First-principles data

r²SCAN gives a phosphorus substitutional on sulfur (site 2 of 5) in ordered Mg0.2Cd0.4Zn0.4S in R3m, #160 (substituted fraction x = 1/20) a substitution energy E_sub of 3.47 eV. PBE+D3(BJ) predicts that Sc substituting for W (next to 6 S) in W2Mo2S7Te in P3m1 (1 in 6) (remark: doubtful) has a net magnetic moment of the simulation cell (spin only) of 0.200 Bohr magnetons and a largest local spin magnetic moment μ_spin of 0.057 Bohr magnetons. revPBE gives a bismuth substitutional on tellurium (next to 2 Pt and 1 Zr) in a sheet of ZrPtSe2Te2 (25% Bi substitution) a N(E) within ~0.4 eV of EF of 0.287 states/eV per atom. GGA-PBE gives the Hf3WO8 (010) surface in Cmmm, #65 (3.5 Å thick film) a mean nearest-neighbour (NN) spacing of 2.003 Å, a slab thickness between the outermost nuclei of 2.493 Å and a separation of the closest pair of atoms of 1.908 Å. r2SCAN+rVV10 gives a freestanding sheet of TaMoS4 in Pmmn, #59 (2 monolayers) a calculated electronic band gap of 0.00 eV. GGA-PBEsol predicts that a sulfur substitutional on nitrogen in rock-salt ZrN in Fm-3m, #225 (substituted fraction x = 1/16) has a cell length a of 4.589 Å, an average nearest-neighbor distance at the 6-coordinate dopant site of 2.460 Å and a relative variation of the volume per atom of 3.013 %. rVV10 gives a freestanding sheet of AgCdSb3 in I4mm, #107 (3 monolayers) a calculated electronic band gap of 0.00 eV. r2SCAN+D3(BJ) gives an arsenic substitutional on tellurium in WHfSe2Te2 in P-6m2, #187 (substituted fraction x = 1/8) a N(E) within ~0.4 eV of EF of 0.362 states/eV per atom.